DFT results

Q: What does PBEsol+D3(BJ) give for a (100)-oriented surface of SrLaAgSe3 (No. 11) (15.3 Å thick film)?
A: The ionization potential (IP) is 5.25 eV.

Q: What does MACE-MPA-0 (machine-learned potential) give for YScC3N6 (Cm)?
A: The B_0 is 116 GPa.

Q: What does DFT (LDA) give for a neutral S vacancy (4-fold site) in Nb4GaS8 (F-43m) (26-atom cell, from the pure elements) (remark: doubtful: it includes the strain energy of another functional's geometry)?
A: The energy of formation is 3.57 eV.

Task: estimate the PBEsol+D3 result for a neutral S-on-Ga antisite (next to 1 Ga, 2 S and 1 Se) in a sheet of Ga2SeS (32-atom cell).
Answer: total spin moment per cell 1 μB and largest local spin magnetic moment μ_spin 0.257 μB

Q: What does DFT (r2SCAN) give for a (110)-oriented surface of Hf2TaAu (No. 123) (11.8 Å thick film)?
A: The surface energy γ is 2.01 J/m².

Task: estimate the DFT (r2SCAN) result for Co4Pd8Ni3Pt (No. 160).
Answer: DOS near E_F (about ±0.4 eV) 0.969 states/eV per atom, DOS spin polarization near E_F -59.27 % and largest local spin magnetic moment μ_spin 2.096 μB

Q: What does vdW-DF2 give for a Lu substitutional on Ta in wolframite InTaO4 (1/4 substitution) (remark: doubtful: it includes the strain energy of another functional's geometry)?
A: The ΔE_sub is 3.44 eV.

Q: What does DFT (r2SCAN) give for a (100)-oriented surface of CaRuSn (No. 129) (11.3 Å thick film)?
A: The avg. NN distance r_NN is 2.737 Å, the slab thickness d between the centres of the outermost atoms is 9.142 Å and the shortest nearest-neighbor distance is 2.599 Å.